{"formula": "Ga2MgLiBr5", "sg": "Cmc21, No. 36", "xc": "r²SCAN+rVV10 shifted to the HSE06 gap", "onset of direct absorption at 1 per μm [eV]": 3.39, "calculated onset above band gap [eV]": 0.50, "onset of direct absorption at 10 per μm [eV]": 3.86, "direct absorption at 589 nm [per μm]": 0.00, "efficiency of an ideal solar cell 0.5 μm thick by direct absorption [%]": 1.5}
{"formula": "MnCaO2", "sg": "P21/m, No. 11", "xc": "r²SCAN+U shifted to the HSE06 gap", "onset of direct absorption at 1 per μm [eV]": 4.40, "calculated onset above band gap [eV]": 0.69, "onset of direct absorption at 10 per μm [eV]": 5.41, "direct absorption at 589 nm [per μm]": 0.00, "efficiency of an ideal solar cell 0.5 μm thick by direct absorption [%]": 0.0}
{"formula": "ZnTa2O6", "sg": "C2/m", "xc": "r²SCAN shifted to the HSE06 gap", "onset of direct absorption at 1 per μm [eV]": 5.80, "calculated onset above band gap [eV]": 0.17, "onset of direct absorption at 10 per μm [eV]": 6.25, "direct absorption at 589 nm [per μm]": 0.00, "efficiency of an ideal solar cell 0.5 μm thick by direct absorption [%]": 0.0}
{"formula": "C12H12ErNaO12", "sg": "C2221, No. 20", "xc": "r²SCAN+rVV10 shifted to the HSE06 gap", "remark": "4f levels left out", "onset of direct absorption at 1 per μm [eV]": 4.46, "calculated onset above band gap [eV]": 0.70, "onset of direct absorption at 10 per μm [eV]": 4.50, "direct absorption at 589 nm [per μm]": 0.00, "efficiency of an ideal solar cell 0.5 μm thick by direct absorption [%]": 0.0}